DFT results

Compound  Symmetry  Case  Method  Remark  Result
BaCa<sub>2</sub>MgCd<sub>5</sub>AsP<sub>5</sub>  Cm  carriers: electrons  DFT-HSE06  -  HSE06 electron effective mass along the lightest direction 0.14 mₑ; HSE06 electron effective mass along the heaviest direction 0.14 mₑ; assured electron density-of-states effective mass (HSE06) 0.13 mₑ; HSE06 Fermi surface complexity factor for electrons 0.9; assured electron complexity factor (HSE06) 0.9; min[E<sub>CB2</sub>(k) − E<sub>CB1</sub>(k)] for k near the CBM (HSE06) 0.32 eV
NiTiO3  R3c  (10-14) surface  DFT-r2SCAN  may be polar  surface energy γ 1.97 J/m^2
La<sub>4</sub>InO<sub>3</sub>  P6<sub>3</sub>/mmc  -  DFT-r2SCAN  -  magnetic moment 0.00 Bohr magnetons per atom
Gd3AsO3  C2/m  -  DFT-r2SCAN  -  ρ<sub>calc</sub> 7.73 g/cc; formation energy ΔE<sub>cp</sub> relative to the most competing phases 55 meV atom⁻¹; cohesive energy of the solid 6.45 eV per atom